{"formula": "LaLuAl2O6", "sg": "P4/mmm", "xc": "SevenNet-l3i5+D3(BJ) (machine-learned potential)", "formation energy [eV/atom]": -3.34}
{"formula": "CsCl-type RuSi", "sg": "Pm-3m, no. 221", "xc": "PET-OMat-S (machine-learned potential)", "formation energy [eV/atom]": -0.62, "measured": "RuSi (phase not stated): formation enthalpy -84.5 kJ/mol, or -0.438 eV/atom (298 K)"}
{"formula": "hafnium vanadium hydride (HfVH3)", "sg": "Cmcm, no. 63", "xc": "GGA-PBEsol", "remark": "doubtful: it includes the strain energy of another functional's geometry", "formation energy [eV/atom]": -0.30}
{"formula": "C2 Ge2 Nb1 Si3", "sg": "P3m1, no. 156", "xc": "MACE-MPA-0 (machine-learned potential)", "remark": "doubtful: it includes the strain energy of another functional's geometry", "formation energy [eV/atom]": 0.13}
{"formula": "rocksalt ZnO", "xc": "PBE+D3(BJ)", "formation energy [eV/atom]": -1.33, "measured": "ZnO (hexagonal, P63mc): formation enthalpy -350.5 kJ/mol, or -1.816 eV/atom (298 K)"}
{"formula": "K3Sb", "sg": "P63/mmc", "xc": "PW91", "formation energy [eV/atom]": -0.52, "measured": "formation enthalpy -188 kJ/mol (hexagonal DO18, 298 K)"}
{"formula": "BiInO2Te", "sg": "I4mm", "xc": "r²SCAN", "formation energy [eV/atom]": -1.03}
{"formula": "Ga1 In5 P2 Sb4", "sg": "Cm, no. 8", "xc": "PET-MAD-S 1.6+D3(BJ) (machine-learned potential)", "formation energy [eV/atom]": -0.22}